Simulation summary

compound	symmetry	system	functional	remark	result	experiment
CrO2	I4/m	-	r²SCAN+rVV10	-	formation energy from the elements -2.13 eV atom⁻¹	CrO2 (P42/mnm): formation enthalpy = -582 kJ/mol (298 K)
ilmenite zinc tin trioxide	-	-	HSE06 hybrid DFT	-	formation energy from the elements -1.57 eV atom⁻¹	-
Tl₂ThF₆	#189	element: F	PET-MAD, harmonic, on a structure that the potential relaxed and DFT didn't	-	MLIP-predicted lowest ω_opt(Γ) (< 0 if imaginary) 26 cm^-1; ML-potential frequency of the top Gamma-point phonon excluding the LO shift 445 cm^-1; minimum phonon frequency over cell-doubling q-points with a machine-learned interatomic potential (negative values denote imaginary frequencies) 24 cm^-1; most negative phonon frequency (MLIP, 0 if no imaginary modes) 0 cm^-1; upper limit of the phonon spectrum predicted by an ML potential 454 cm^-1; ⟨ωph⟩ (ML potential) 179 cm^-1	-
CoCr(BO3)2	R-3	temperature: 300	Boltzmann equation in r²SCAN+U	without scattering by spins	average lattice thermal conductivity at room temperature (r2SCAN+U) 46.9 W/m-K; r2SCAN+U BTE phonon thermal conductivity κph in the direction of poorest heat conduction at room temperature 42.80 W/m-K; κL,max/κL,min at room temperature from the r²SCAN+U phonon BTE 1.14	-
LaNiO2(O2)	P-1	-	Boltzmann equation in r²SCAN+U	-	off-diagonal share of the phonon thermal conductivity at room temperature in an r2SCAN+U BTE calculation 2.74 %; mean phonon Γ/ω (r2SCAN+U, 300 K) 2.5 %	-
stannite-type Cu₂HgSnTe₄	-	temperature: 300, bands: hse06, doping: 20	Boltzmann transport at a constant relaxation time (r²SCAN's bands fitted to HSE06's, with spin-orbit coupling)	-	thermopower at room temperature for hole doping of 10²⁰ cm⁻³ within the constant scattering time approximation 86 μV/K; hole conductivity effective mass m*c (p = 10²⁰ cm⁻³, T = 300 K) 0.46 mₑ; p-type Fermi surface complexity factor Nv*K* at 10²⁰ cm⁻³ and 300 K 1.7; peak thermoelectric power factor (PF) for holes at room temperature with a constant relaxation time of 10 fs 4.6 μW/(cm K²); best-axis power factor S²σ at optimal hole doping at room temperature for a relaxation time of 10 fs 5.3 μW/(cm K²); p-type power factor anisotropy at room temperature (best-axis peak over worst-axis value at the same doping) 1.3	-
TaPtGa	#194	-	Meep, on r²SCAN	-	wire-grid polarisation extinction ratio for 365 nm light 28.2 dB; wire-grid transmission for the passed polarisation at 365 nm 65 %	-
LiCo₄InO₈	#216	temperature: 300	Boltzmann equation in PET-MAD, on a structure that the potential relaxed and DFT didn't	-	off-diagonal share of the lattice thermal conductivity at room temperature in an MLIP-based BTE calculation 1.96 %; 4-phonon scattering normalised by total scattering for heat-transporting modes at room temperature (phonon Boltzmann equation, MLFF) 2.8 %; mean free path above which phonons carry half of the heat at room temperature (Boltzmann transport, machine-learned potential) 101.9 nm; lattice contribution to the a-axis thermal conductivity at room temperature (MLFF + BTE) 28.16 W/m-K; κph,b (300 K, MLIP + BTE) 28.16 W/m-K; c-axis phonon thermal conductivity κph at room temperature (Boltzmann transport equation, MLFF) 28.16 W/m-K	-